DFT (LDA) run on HfSnO4 in Pmn21, no. 31 finished: theoretical bandgap = 1.4 eV
DFT-HSE06 run on ordered CaS0.8Se0.2 in C2/m, no. 12 finished: theoretical bandgap = 3.2 eV
DFT-HSE06 run on AgInGa4Te4Se4 in P-42m, no. 111 finished: theoretical bandgap = 1.3 eV
DFT-PBEsol run on GaAs in I4mm, no. 107 finished: theoretical bandgap = 0.0 eV; vs experiment: GaAs (F-43m): band gap = 1.43 eV (bulk)
B1WC run on TiSnS4 in I-4, no. 82 finished: theoretical bandgap = 2.0 eV
r2SCAN+rVV10 run on Cu2CdIn2Se3S2 in Cm finished: theoretical bandgap = 0.2 eV
DFT-HSE06 run on CsSnFBr2 in P21/m, at 1.5 GPa finished: theoretical bandgap = 3.6 eV
DFT-HSE06 run on MnRuNiAl in F-43m, no. 216, +2.25% uniaxial strain along [001], other dimensions held finished: theoretical bandgap = 0.0 eV